First-principles data

Calculations on LiBeP [R-3m, no. 166] with PET-OMAD-S (machine-learned potential) (remark: without LO-TO splitting) yield a highest optical phonon frequency at Γ of 543 1/cm.